With DFT-HSE06, we obtain for the Cl_C-B_Si associate in 4H-carborundum (4H polytype, charge -1, spin 1/2, on the hexagonal site of C and the quasi-cubic site of Si, about C1 symmetry, nucleus: C with 4 Si at 1.83 to 1.90 Å, 1.83 Å from the atom with the most spin) an A(¹³C) principal value (smallest in magnitude) of 20.0 MHz, a principal ¹³C hyperfine coupling constant of intermediate magnitude of 20.3 MHz, an A(¹³C) principal value (largest in magnitude) of 26.9 MHz and a core spin-polarisation contribution to the ¹³C Fermi contact term of -0.61 MHz.